Calculated properties

compound & symmetry & system & method & remark & result \\
\hline
rhombohedral TaWS$_{4}$ & #160 & P$_{\mathrm{S}}$ defect (site 4 of 4), 1 out of 16 & rVV10 & - & D(E) averaged from about 0.4 eV below to about 0.4 eV above E$_{F}$ 0.351 states/eV per atom \\
tetragonal Ir$_{2}$CoNiAl$_{4}$ & #123 & Ag$_{\mathrm{Ni}}$ defect, 1 out of 4 & r2SCAN+rVV10 & - & substitution energy 1.51 eV \\
rhombohedral BaSrBiAt & #160 & (11-20) surface, d$_{slab}$ = 7.5 Å & r2SCAN & - & VBM depth below vacuum 3.34 eV \\
Te-I & - & (0001) surface, d$_{slab}$ = 15.9 Å & WC & doubtful: it includes the strain energy of another functional's geometry & surface energy γ 0.48 J m⁻² \\
tetragonal Hf$_{2}$RhZn & #123 & - & PBEsol & - & elastic stiffness coefficient c$_{13}$ 124.0 GPa; elastic stiffness coefficient c$_{33}$ 195.4 GPa; elastic stiffness coefficient c$_{44}$ 56.09 GPa; isotropic Poisson ratio (VRH) 0.359; longitudinal wave speed c$_{L}$ in a polycrystal 4.141 km s⁻¹; polycrystalline shear wave velocity 1.943 km s⁻¹ \\
tetragonal TlHF$_{2}$ & #140 & (100) surface, d$_{slab}$ = 8.8 Å & HSE06 & - & VBM depth below vacuum 7.70 eV \\
orthorhombic Y$_{2}$CuO$_{4}$ & #64 & (110) surface, d$_{slab}$ = 9.8 Å & PBEsol & - & surface energy γ 1.56 J m⁻² \\
HfSn$_{4}$S$_{9}$Se & - & neutral Se$_{\mathrm{S}}$ defect (site 3 of 9) in a sheet, 30-atom supercell & HSE06 & - & VBM depth below vacuum 6.79 eV \\
monoclinic Hf$_{2}$InTe$_{4}$ & #10 & Ti$_{\mathrm{Hf}}$ defect (site 1 of 2), 1 out of 8 & r2SCAN+SOC & doubtful: it includes the strain energy of another functional's geometry & substitution energy 0.34 eV \\
Ba2VO4 & I4/mmm & - & r2SCAN & - & E$_{form}$ -3.00 eV atom⁻¹ \\
tetragonal CeNiB$_{4}$ & #139 & neutral V$_{\mathrm{Ce}}$ defect (21-fold site), 24-atom simulation cell, with respect to the elemental phases & SevenNet-0 (machine-learned potential) & - & formation energy 4.36 eV \\
orthorhombic Zr$_{2}$ZnSi & #38 & - & r2SCAN & - & lattice parameter a 3.775 Å; lattice parameter b 3.847 Å; c lattice constant 10.13 Å \\
CeSb & Fm-3m & (001) surface, 6.3 Å film & PBEsol+SOC & - & surface energy γ 0.68 J m⁻² \\
monoclinic Pd$_{5}$Ag$_{7}$Sn$_{3}$Sb & #6 & - & r2SCAN & - & D(E) averaged from about 0.4 eV below to about 0.4 eV above E$_{F}$ 0.365 states/eV per atom \\
La3CSb & Pm-3m & Sr substituting for La, 1 in 24 & PBEsol & - & D(E) averaged from about 0.4 eV below to about 0.4 eV above E$_{F}$ 0.698 states/eV per atom \\
monoclinic NbWS$_{2}$Te$_{2}$ & #8 & - & r2SCAN+D3(BJ) & - & average spacing between adjacent layers 6.779 Å \\